Calculated properties

With DD-PBE0, we obtain for oxygen vacancy in amorphous In–Sn–Zn–O (In:Sn:Zn = 1:1:1) (site-averaged value) (remark: a learned potential made the glass; not checked against measurements) a minimum one-hop energy barrier for vacancy migration, charge +2 of 0.60 eV.

Calculations on vacancy-mediated niobium diffusion in hexagonal TiB2 in P6/mmm (substituting for Ti, as a complex with a vacant Ti site) with DFT-r2SCAN (remark: not checked against measurements; activation energies built on it missed their lab check) yield a migration barrier within the (001) plane of 7.35 eV, an upper-bound activation energy for migration in three dimensions of 10.63 eV and a highest saddle-point energy for solute jumps, relative to the most stable solute–vacancy pair of 7.35 eV.

With binary-encounter-Bethe (BEB) theory on Hartree-Fock orbitals with an ωB97M-V threshold, we obtain for gaseous GaF3(CO) (name: carbonyltrifluorogallium) (remark: this method missed its lab check; its ionization threshold is unsure) a peak total electron-impact ionisation cross-section of 7.78 Å².

Calculations on the band of the symmetric Mo-Cl stretch of Cl bonded to Mo (one mode per cell) at the reacting site after the step O-H* + O-MoOCl3* → (O)2MoOCl2* + HCl (earlier: MoOCl4 binds at O-H and loses Cl as HCl) on a-SiO2 terminated by OH at an areal density of 4.1 nm⁻² (in-plane cell area of 1.5 nm²) with DFT-PBEsol (remark: not checked against measurements; one small patch, and a learned potential made the glass; another conformer than in r2SCAN+rVV10; the product may have lower forms; less sure, as it couples to atoms that were held) yield an integrated IR absorption intensity per cell, polarised along the surface normal of 8.2 km/mol.

With harmonic transition-state theory on optB88-vdW//rev-vdW-DF2, we obtain for formation of cyclo[C(CH2CH3)(O)CHCCCH]* and H* from cyclo[C(CH2CH3)(O)CHCCHCH]* on the Ir(100) facet (remark: the same calculation in rev-vdW-DF2 missed its lab check on barriers) a lg(k_fwd/s⁻¹) at 200 °C of 8.6, a lg(k_fwd/s⁻¹) at 300 °C of 9.4, a lg(k_fwd/s⁻¹) at 400 °C of 10.0 and a log10 k_b (s⁻¹ per site, unit coverages) at 300 °C of 8.0.

Calculations on the Ge_Ir defect in orthorhombic IrSi in Pnma with PBEsol on r2SCAN geometries (remark: not checked against measurements) yield a dissolution energy of Ge with elemental bulk Ge and Ir as reference states of 2.11 eV.

Calculations on one Br atom on free-standing monolayer h-BN with a six-atom pore (one ring) whose 6 edge atoms are each terminated by one H with HSE06-D3(BJ) on r2SCAN+rVV10 geometries (remark: r2SCAN+rVV10 missed the one such barrier measured; the atom probably desorbs more easily than it passes; partly strain, at r2SCAN+rVV10's lattice constant) yield an energy barrier from its landing spot through the sheet to the opposite side of 1.56 eV.

Calculations on the reaction CCHCH2CHCCHCH2CO* + O* → CCHCH2CHCCHCHCO* + OH* on the Pt(111) surface with rev-vdW-DF2 (remark: not checked against measurements) yield a reaction energy with each species adsorbed separately of -0.15 eV.

Calculations on the reaction Ga(SCH3)2* + CH3SH(g) → Ga(SCH3)3* + H* (on O) at a top Ga atom (originally bonded to 3 O) on bare β-Ga2O3(010) (1.37 nm² cell) with RPBE//r2SCAN+rVV10 (remark: not checked against measurements; a state may be metastable; the surface is metastable, as it has a lower form) yield a reaction energy of the ligand's uptake of -0.75 eV.

Calculations on the etch step *ZrF3 + HF(g) → *ZrF3-F + H (on 1 F) (HF splitting its H-F bond; once the site has reacted with 3 HF) on bare monoclinic ZrO2(001) (1.07 nm² cell) with r2SCAN+rVV10 (remark: not checked against measurements; the surface is metastable, as it has a lower form) yield an E_ads = E(surface + reactant) − E(surface) − E(reactant) of -0.67 eV and a reaction energy of the same dissociation, from separated reactants to the lowest product found (bonding may differ from the equation) of -0.23 eV.

With harmonic transition-state theory on RPBE//rev-vdW-DF2, we obtain for hydrogen transfer from adsorbed Ta(CH3)3(NH2)Cl2 to the N-terminated ε-TaN(10-11) surface to form adsorbed Ta(CH3)3(NH)Cl2 a log10 k_b (s⁻¹ per site, unit coverages) at 300 °C of -13.3.

Calculations on interstitial O in the subsurface of Co/Si-terminated CoSi2(110) (1.2 O atoms/nm², lowest-energy site 2.15–4.3 Å below the surface) with BEEF-vdW on rescaled rev-vdW-DF2 geometries (remark: the same calculation in rev-vdW-DF2 missed its lab check on pure metals) yield an E_abs(O) relative to gas-phase H2O minus H2 (negative = energetically favorable) of 1.34 eV and a relative energy vs. surface O of 2.54 eV.